Simulation summary

HSE06 ΔSCF predicts that an Al atom (bonded to 1 H at 1.67 Å and 4 O at 1.82 to 1.93 Å; bonded to the added H; 2.0 Å into the amorphous Al2O3 from the interface at the Ga face (0001) of GaN) at an O vacancy with added 2 H (charge 0; 0.7 Å into the amorphous Al2O3 from the interface at the Ga face (0001) of GaN) in a stack of Al2O3 on GaN(0001) (remark: atoms' shifts narrowly missed their lab check; one small model of the interface; the glass has partly ordered; the frozen core made Al's shifts 12% off in test molecules) has a core-level Al 2p binding-energy shift (relative to the mean line inside the amorphous Al2O3 without the defect) of -0.45 eV.